- RbIrTe2 (space group R-3m): PET-OMAD-S (machine-learned potential) stiffness matrix element C44 16.52 GPa, Hill-averaged Poisson ratio 0.306, polycrystalline longitudinal sound velocity 3.142 km s⁻¹, aggregate shear-wave velocity VS 1.660 km s⁻¹, θD^el 180.4 K
- In3Ga2As4Sb (space group R3m): PET-OMat-S (machine-learned potential) stiffness matrix element C44 16.60 GPa, Hill-averaged Poisson ratio 0.303, empirically estimated Vickers hardness 3.253 GPa, polycrystalline longitudinal sound velocity 3.806 km s⁻¹, aggregate shear-wave velocity VS 2.025 km s⁻¹, θD^el 220.2 K
- HfTiAsP (space group P-3m1): PET-MAD-S 1.6 (machine-learned potential) stiffness matrix element C44 122.0 GPa, Hill-averaged Poisson ratio 0.237, polycrystalline longitudinal sound velocity 5.504 km s⁻¹, aggregate shear-wave velocity VS 3.232 km s⁻¹, θD^el 411.0 K
- CaZnGe (space group P-6m2): MACE-MPA-0 (machine-learned potential) stiffness matrix element C44 30.22 GPa, Hill-averaged Poisson ratio 0.231, polycrystalline longitudinal sound velocity 4.429 km s⁻¹, aggregate shear-wave velocity VS 2.621 km s⁻¹, θD^el 307.6 K